Simulation summary

We ran a photodiode's simulation (drift-diffusion, with HSE06's gap and carriers and r²SCAN+rVV10's spectrum) on Cd2ZnS3 (space group Imm2) and found that its quantum efficiency at 850 nm is 0.00 %.